crystal; space group; system; theory; energy of formation [eV]
AcPt2In; P63/mmc; neutral Pt vacancy, Pt-rich; DFT (r2SCAN); 1.27
wolframite NiWO4; -; neutral point defect v_O, in the oxygen-rich limit; r²SCAN+U; 5.33
MgTiN2; R-3m; neutral N vacancy, N-rich; DFT-PBEsol; 1.99
tetragonal FePd4; I4/m; neutral point defect v_Fe, in the iron-rich limit; DFT (r2SCAN); 1.72